Calculated properties

lithium tetrathiophosphate (Li₃PS₄) (#80) | r2SCAN | V/N: 20.1 Å³ per atom
CsC₈P (#11) | r2SCAN+rVV10 | V/N: 15.4 Å³ per atom
Al₂SeS₂ (#15) | HSE06 | V/N: 18.1 Å³ per atom
tantalum monophosphide (TaP) (#187) | r2SCAN | V/N: 15.8 Å³ per atom
K₂H₄Si₃B₂O₁₂ (#43) | r2SCAN+rVV10 | V/N: 10.9 Å³ per atom
TaNbRe₂ (#225), nonmagnetic calculation | r2SCAN | V/N: 16.2 Å³ per atom
YbNi₄In (#216) | r2SCAN | V/N: 14.0 Å³ per atom
KPt₂Ge₂ (#139) | r2SCAN | V/N: 22.6 Å³ per atom
LiAuC2 (P-6m2) | r2SCAN | V/N: 16.1 Å³ per atom
PbMo₂O₆ (#123) | r2SCAN | V/N: 13.1 Å³ per atom
CoH₃TeO₆ (#173) | r2SCAN+rVV10 | V/N: 9.2 Å³ per atom
Ta₇CoGe₂ (#36) | PBE | V/N: 17.2 Å³ per atom